Simulation summary

## rhombohedral Sc$_{2}$Cu$_{5}$Al (space group No. 166)
r²SCAN results
atomic volume: 14.3 Å³/atom

## LiLa3Se5 (space group P63/mcm)
r²SCAN results
crystal density: 5.95 g/cc
cohesive energy of the solid: 5.05 eV per atom

## monoclinic La(CN$_{2}$)Cl (space group No. 11)
r²SCAN results
enthalpy of formation: -1.47 eV per atom

## rhombohedral WSe$_{2}$ (space group No. 160)
r2SCAN+D4 results
enthalpy of formation: -0.60 eV per atom
measured: WSe2 (P63/mmc): formation enthalpy = -190.2 kJ/mol, or -0.6571 eV/atom (298.15 K, third-law evaluation of vapour pressures at 1173-1423 K, uncertainty 10 kJ/mol, Knudsen effusion)

## trigonal K$_{4}$NiPdC$_{4}$ (space group No. 164)
r2SCAN+rVV10 results
computed band gap: 0.79 eV

## cubic ReF$_{3}$ (space group No. 221)
r2SCAN+rVV10 results
highest magnetic moment on any atom: 1.03 μ_B
saturation magnetization: 0.36 T
abs((N_↑ − N_↓)/(N_↑ + N_↓)) at E$_{F}$: 100 %
lowest energy among non-FM spin configurations, referenced to FM: 27 meV per magnetic atom

## orthorhombic Pr$_{2}$Mo$_{2}$Si$_{4}$C (space group No. 65)
GGA-PBE results
remark: 4f levels left out
computed band gap: 0.00 eV

## K2ZnFeO4 (space group I-4), double counting: following, kelvin: 1200
PBEsol+DMFT at 1200 K, paramagnetic results
paramagnetic DMFT band gap: 1.2 eV
largest screened local moment along one axis from paramagnetic DMFT: 3.8 μ_B
largest equal-time local moment ⟨m_z²⟩^(1/2) from dynamical mean-field theory (DMFT): 3.88 μ_B